Formula  System  Functional  Remark  Result
Si(GeH3)3-H + H2O2 + NH3 in water, oxidation at the Si-H bond (cluster model of SiGe)  multi-step oxidation pathway, 3 extra explicit waters, 1 mol L⁻¹ pre-associated etchant  ωB97M-V/C-PCM//B3LYP-D4  this method missed its lab check; the change with temperature is unreliable; probably too high, as this functional overestimates saddles with a long O-O bond  log10 of the Eyring rate per bond in s⁻¹ (80 °C, 1 mol/L of preassociated etchant) -7.2
H3PO4-induced splitting of AlCl2(H2O)-NH2 (AlN model cluster) at its Al–N bond under aqueous conditions  3 additional explicit H₂O, etchant at 1 mol L⁻¹, path starting with binding of the new group at the metal center  r2SCAN-D4/SMD//B3LYP-D4  this method missed its lab check; the change with temperature is unreliable; the metal has fewer neighbors than in many solids, so may react far more easily than its film; the metal may hold too few waters; ωB97M-V's barriers on metals are below measured ones  log10 of the Eyring rate per bond in s⁻¹ (80 °C, 1 mol/L of etchant) 3.4; log10 of the Eyring rate per bond in s⁻¹ (160 °C, 1 mol/L of etchant) 5.2
Ga-N bond breaking by H2O in the water-solvated Ga(OH)F(H2O)-NHGa(OH)2(H2O) cluster model of GaN  microsolvated by 3 additional waters, hydrolysis in pure water  r2SCAN-D4/SMD//B3LYP-D4  this method missed its lab check; the change with temperature is unreliable; the metal has fewer neighbors than in many solids, so may react far more easily than its film; the metal may hold too few waters; ωB97M-V's barriers on metals are below measured ones; forms with a further bridge, which can be much lower, were left out  log10 of the Eyring rate per bond in s⁻¹ (80 °C, in pure water) 4.8; log10 of the Eyring rate per bond in s⁻¹ (160 °C, in pure water) 5.0
OH⁻-mediated Si–N bond breaking in the Si(OH)3-NHSiF3 cluster model of silicon nitride in water  3 additional explicit water molecules, 1 M etchant, associative mechanism  LC-ωPBE-D3(BJ)/SMD//B3LYP-D4  this method missed its lab check; the change with temperature is unreliable; ωB97M-V's Si-N barriers are far below those from measured etch rates  log10 of the Eyring rate per bond in s⁻¹ (80 °C, 1 mol/L of etchant) 3.1
Ti–N bond breaking by H2PO4⁻(aq) in the Ti(OH)3-NHTi(OH)3 cluster model of an oxidized Ti nitride surface  3 additional explicit H₂O, etchant at 1 mol L⁻¹, path starting with binding of the new group at the metal center  ωB97M-V/C-PCM//B3LYP-D4  this method missed its lab check; the change with temperature is unreliable; a lower path may exist; another path, with a much lower barrier, may be taken instead; the metal has fewer neighbors than in many solids, so may react far more easily than its film; the metal may hold too few waters; ωB97M-V's barriers on metals are below measured ones; forms with a further bridge, which can be much lower, were left out  log10 of the Eyring rate per bond in s⁻¹ (80 °C, 1 mol/L of etchant) 7.1; log10 of the Eyring rate per bond in s⁻¹ (160 °C, 1 mol/L of etchant) 8.4
aqueous Si-N bond scission in SiF3-N(SiH3)2 (a cluster representing silicon nitride) by H3PO4 in the presence of H3O⁺  1 M pre-complexed etchant, +3 explicit H2O, associative route  ωB97M-V/C-PCM//B3LYP-D4  this method missed its lab check; the change with temperature is unreliable; ωB97M-V's Si-N barriers are far below those from measured etch rates  log10 of the Eyring rate per bond in s⁻¹ (80 °C, 1 mol/L of preassociated etchant) 3.1; log10 of the Eyring rate per bond in s⁻¹ (160 °C, 1 mol/L of preassociated etchant) 2.9
aqueous oxidation of the Ge-Ge bond of GeH3-GeH3 (a cluster model of germanium) by ClO⁻  oxidation in a single elementary step, 1 molar etchant, 3 more waters included explicitly  ωB97M-V/C-PCM//B3LYP-D4  this method missed its lab check; the change with temperature is unreliable; only the oxidant's O transfer was searched, and its Cl transfer may be much faster; ωB97M-V's barriers for Ge and SiGe are far above those from measured etch rates  log10 of the Eyring rate per bond in s⁻¹ (80 °C, 1 mol/L of etchant) -6.7
SiH3-SiH3/NH2O⁻ etch reaction (silicon cluster model, Si-Si bond breaking, aqueous)  3 additional explicit water molecules, 1 M etchant, associative mechanism  ωB97M-V/C-PCM//B3LYP-D4  this method missed its lab check; the change with temperature is unreliable  log10 of the Eyring rate per bond in s⁻¹ (80 °C, 1 mol/L of etchant) 6.8
aqueous cleavage of the Sn-O bond of Sn(OH)3-OSn(OH)2CH3 (a cluster model of a tin-oxo resist) by HF with H3O⁺  3 more waters included explicitly, 1 mol dm⁻³ etchant with its components already associated, metal first takes up the new ligand  ωB97M-V/SMD//B3LYP-D4  this method missed its lab check; the metal has fewer neighbors than in many solids, so may react far more easily than its film; the metal may hold too few waters; ωB97M-V's barriers on metals are below measured ones; forms with a further bridge, which can be much lower, were left out  log10 of the Eyring rate per bond in s⁻¹ (25 °C, 1 mol/L of preassociated etchant) 4.3
the aqueous oxidation of the Al-P bond of Al(OH)2(H2O)-PH2 (a cluster model of AlP) by H2O2  3 further explicit waters, etchant at 1 mol/L, multistep oxidation  r2SCAN-D4/SMD//B3LYP-D4  this method missed its lab check; the change with temperature is unreliable; B3LYP-D4 and ωB97M-V disagree, so the saddle may be misplaced; the metal has fewer neighbors than in many solids, so may react far more easily than its film; the metal may hold too few waters; ωB97M-V's barriers on metals are below measured ones  log10 of the Eyring rate per bond in s⁻¹ (80 °C, 1 mol/L of etchant) 7.7
the aqueous oxidation of the Si-Ge bond of SiH2(OH)-GeH3 (a cluster model of SiGe) by H2O2 with F⁻  3 further explicit waters, etchant at 1 mol/L, its parts already together, multistep oxidation  LC-ωPBE-D3(BJ)/SMD//B3LYP-D4  this method missed its lab check; the change with temperature is unreliable; ωB97M-V's barriers for Ge and SiGe are far above those from measured etch rates  log10 of the Eyring rate per bond in s⁻¹ (80 °C, 1 mol/L of preassociated etchant) -2.1
Ge-Si bond breaking by H2O in the water-solvated GeH2F-SiH3 cluster model of SiGe  extra explicit H2O: 3, medium: pure water, mechanism: direct with no adduct  ωB97M-V/C-PCM//B3LYP-D4  this method missed its lab check; the change with temperature is unreliable; ωB97M-V's barriers for Ge and SiGe are far above those from measured etch rates  log10 of the Eyring rate per bond in s⁻¹ (80 °C, in pure water) -14.8; log10 of the Eyring rate per bond in s⁻¹ (160 °C, in pure water) -11.0
the aqueous cleavage of the Ge-O bond of Ge(OH)3-OSiH3 (a cluster model of SiGe's oxide) by OH⁻  1 further explicit water, etchant at 1 mol/L, associative path  DLPNO-CCSD(T)/CBS//B3LYP-D4 plus ωB97M-V/SMD solvation  this method missed its lab check; the change with temperature is unreliable; with so few waters the barrier may be far off  log10 of the Eyring rate per bond in s⁻¹ (80 °C, 1 mol/L of etchant) 6.5
Si–Si bond scission in SiHF2-SiH3 (Si cluster model) by aqueous F⁻ in the presence of NH4⁺  1 M pre-complexed etchant, +3 explicit H2O, associative route  PBE0-D3(BJ)/SMD//B3LYP-D4  this method missed its lab check; the change with temperature is unreliable  log10 of the Eyring rate per bond in s⁻¹ (80 °C, 1 mol/L of preassociated etchant) 1.2
the aqueous cleavage of the Sn-O bond of SnF3-OSn(OH)3 (a cluster model of SnO2) by HCl  3 further explicit waters, etchant at 1 mol/L, its parts already together, a path on which the metal first binds the new group  r2SCAN-D4/SMD//B3LYP-D4  this method missed its lab check; the change with temperature is unreliable; the metal has fewer neighbors than in many solids, so may react far more easily than its film; the metal may hold too few waters; ωB97M-V's barriers on metals are below measured ones; forms with a further bridge, which can be much lower, were left out  log10 of the Eyring rate per bond in s⁻¹ (80 °C, 1 mol/L of preassociated etchant) 2.7
aqueous cleavage of the Si-O bond of Si(OH)3-OPO(OH)2 (a cluster model of phosphosilicate glass) by HO2⁻ (keeping its O-O bond)  3 additional explicit water molecules, 1 M etchant, associative mechanism  LC-ωPBE-D3(BJ)/SMD//B3LYP-D4  this method missed its lab check; the change with temperature is unreliable  log10 of the Eyring rate per bond in s⁻¹ (80 °C, 1 mol/L of etchant) 3.6